Computed values

According to r2SCAN meta-GGA, Fe impurity in cubic gold in Fm-3m, #225 (remark: this method missed its lab check on differences between solutes) has an activation energy for vacancy-mediated diffusion at equilibrium, referenced to the most stable site of 1.06 eV.
According to binary-encounter-Bethe (BEB) theory on G0W0 levels//ωB97X-D3(BJ), gaseous Ru(CO)3(thf) (name: tricarbonyl(tetrahydrofuran)ruthenium) (remark: not checked against measurements) has a total electron-impact ionization cross section Q<sub>ion</sub>(50 eV) of 26.4 Å², a total electron-impact ionization cross section Q<sub>ion</sub>(70 eV) of 28.4 Å², a total electron-impact ionization cross section Q<sub>ion</sub>(100 eV) of 28.3 Å², a total electron-impact ionization cross section Q<sub>ion</sub>(200 eV) of 23.3 Å², a total electron-impact ionization cross section Q<sub>ion</sub>(500 eV) of 14.1 Å² and a total electron-impact ionization cross section Q<sub>ion</sub>(1000 eV) of 8.65 Å².
At the r2SCAN+rVV10 level, C on Se's site beside a vacancy of Se across the layer in free-standing monolayer 2H-MoSe2 (remark: such values missed their lab check) shows a charge-state transition level (2−/1−) referenced to the VBM of 2.16 eV, a charge-state transition level (2−/1−) under the CBM of -0.59 eV and an ε(-1/-2) − E<sub>vac</sub> of -3.42 eV.
According to r2SCAN+rVV10, polar Pca2₁ Hf<sub>0.5</sub>Zr<sub>0.5</sub>O<sub>2</sub> containing Be on 3.12% of cation sites together with compensating O-site vacancies on 1.56% of O sites ((111)-oriented film at +2% biaxial strain, single Zr<sub>16</sub>Hf<sub>15</sub>BeO<sub>63</sub> special quasirandom structure, lowest unconstrained polarization-switching path found for 32 formula units) (remark: not checked against measurements; the saddle is unconfirmed) has a switching barrier E<sub>b</sub> of 23.3 meV per formula unit.
According to PBE0-D3(BJ)/SMD//B3LYP-D4, the aqueous-phase reaction between HBr and AlCl2(PH2)(H2O) forming PH3 and AlBrCl2(H2O) (undissociated solutes at 1 mol L⁻¹ in pure water, no explicit solvent molecules) (remark: checked against only a few measurements) has a reaction free energy at 25 °C of -106.8 kJ/mol.
According to ωB97X-D3(BJ), the reactant complex of the gas-phase ligand exchange Ru(EtCp)(dmpd) + AlCl3 → Ru(dmpd)Cl + Al(EtCp)Cl2 (singlet; dmpd: 2,4-dimethylpentadienyl) has a Mayer BO (C-Al, longer additional reactant–reactant bond) of 0.14 and a Hirshfeld charge of the first reactant fragment of 0.51 e.
According to HSE06 ΔSCF on r2SCAN geometries, an In atom (neighbours O at 2.12, 2.15, 2.20 and 2.23 Å; H at 1.85 Å; nearest metal In at 3.30 Å; 1.85 Å from the defect) at an O vacancy holding one H (charge +1; as H on metal; the missing O was bonded to 2 In and 2 Ga; nearest metals Ga at 2.1 Å, In at 2.2 Å, Ga at 2.4 Å, In at 2.9 Å and In at 3.4 Å) in indium gallium oxide (amorphous, 1 In per 1 Ga) (remark: not checked against measurements; a learned potential made the glass; the structure isn't a minimum in HSE06; without the cell's charged background, about 0.2 eV higher per unit of positive charge) has a ΔBE(In 3d) relative to the In mean in the defect-free film of 0.56 eV.
At the optB88-vdW//rev-vdW-DF2 level, O<sub>3</sub>(ads) → O<sub>2</sub>(ads) + O(ads) on MeCp-covered Rh(211) (1.7 MeCp/nm²) (in-plane cell area 1.78 nm²) (remark: not checked against measurements; an adsorbed state may be short-lived; it may split as it lands; the layer rearranges into a lower form than its reference; the layer has a lower arrangement that the search missed) shows a reaction energy for separately adsorbed reactants and products of -2.72 eV.
At the r2SCAN+rVV10 level, the band of the Si-O stretch of OH bonded to Si (mixed with the bend of OH bonded to Si; motion of the slab's own bonds; 6 modes per cell) at the reacting site before the step O-H* + SiMe3(OMe) → O-SiMe2(OMe)* + CH4 on SiO<sub>2</sub>(101) (α-cristobalite, 4.9 single silanols/nm²) (in-plane cell area of 1.6 nm²) (remark: such values missed their lab check in r2SCAN+rVV10) shows an intensity-weighted centroid of the harmonic frequencies of 916 1/cm and a harmonic band position after H → D exchange of 879 1/cm.
At the ωB97M-V//ωB97X-D3(BJ) level, the gas-phase protolysis RuHF4 + H2 → RuH2F3 + HF (remark: this method missed its lab check on activation energies; a lower saddle may exist; one step's saddle wasn't found in DFT) shows a H(TS) − H(separated reactants) at 298 K, quartet path, step 1 of 2 of 168.3 kJ/mol.
At the LC-ωPBE-D3(BJ)/SMD//B3LYP-D4 level, the cleavage by aqueous HF of the Hf–N bond in a HfF<sub>3</sub>-NHHf(OH)<sub>3</sub> cluster modeling the oxidized surface of hafnium nitride (3 additional explicit water molecules, 1 M etchant, pathway in which the metal first binds the incoming group) (remark: this method missed its lab check; includes the metal's uptake of water; the metal may hold too few waters; forms with a further bridge, which can be much lower, were left out) shows a Gibbs free energy of the reactant complex relative to the separated reactants at 25 °C of -183.0 kJ/mol, a Gibbs free energy change at 25 °C from the separated reactants to transition state 1 (Hf-F bond-forming step) of -147.9 kJ/mol, a ΔG of the intermediate vs. separated reactants (bond intact, new ligand other than H2O on the metal, 25 °C) of -240.3 kJ/mol, a Gibbs energy of the Hf–N cleavage transition state (TS2) at 25 °C measured from the reactants at infinite separation of -167.4 kJ/mol and a product-complex free energy at 25 °C, referenced to the free reactants of -283.1 kJ/mol.
According to CCSD(T)//ωB97X-D3(BJ), the gas-phase dissociation Sn(NHMe)(NEtMe) → Sn(NHMe) + NEtMe (remark: not checked against measurements) has a bond cleavage energy at 0 K of 2.73 eV.